Simulation summary

r2SCAN gives Na2HoWO4(PO4) in Ibca a ΔH$_{f}$ of -2.77 eV atom⁻¹.
r²SCAN+U predicts that Ba$_{24}$TiV$_{7}$O$_{40}$ in I-4m2 (remark: the magnetic order is undecided) has a largest atom-resolved magnetic moment of 0.72 Bohr magnetons, a magnetisation μ$_{0M}$ of 0.01 T and an energy gain of the FM state over the most stable alternative spin configuration of 0.0 meV per magnetic atom.
r²SCAN+rVV10 predicts that Ti$_{3}$CrCo$_{2}$ in P-3m1 has a ΔH$_{f}$ of -0.20 eV atom⁻¹.
HSE06 gives Ba$_{2}$HoAsO$_{6}$ in Fm-3m (remark: 4f levels left out) a calculated band-gap energy of 5.30 eV.
r²SCAN+rVV10 gives YO in Fm-3m a volumetric mass density of 6.37 g/cm³, a cohesive energy (E$_{coh}$) of 6.67 eV atom⁻¹ and a N(E$_{F}$) of 0.384 per eV per atom.
the study of adsorption in HSE06 (starting from r²SCAN+rVV10's structures) gives Cu$_{3}$SI(001) surface in P2$_{1}$ a ΔE$_{ads}$(CO) at the HSE06 level of 0.02 eV.
r2SCAN gives Hf$_{3}$CN$_{2}$(105) surface in Immm a γ$_{surf}$ of 2.03 J/m^2.
HSE06 predicts that Cd$_{4}$ZnTe$_{5}$ in I-4 has a calculated band-gap energy of 1.69 eV. In experiments on Cd0.8Zn0.2Te (alloy, F-43m), the optical gap is 1.57 eV (300 K, transmission cut-on energy, optical transmission).
HSE06 predicts that ScInO$_{3}$ in R-3 has a calculated band-gap energy of 4.88 eV.
r2SCAN gives Lu$_{4}$Hf$_{3}$O$_{12}$ in P-1 a rigidity modulus of 87 GPa and an E of 224 GPa.
r2SCAN gives Ta$_{4}$NiB(221) surface in P4/nbm (NM calculation) a γ$_{surf}$ of 2.93 J/m^2.
PET-MAD scaled to r²SCAN, in a cluster expansion on structures that the potential relaxed and DFT didn't gives RhSbAs in P21/c (pair: As Sb) (remark: or higher) a complete disordering temperature (MLIP-based cluster expansion, scaled to DFT) of 4000 K.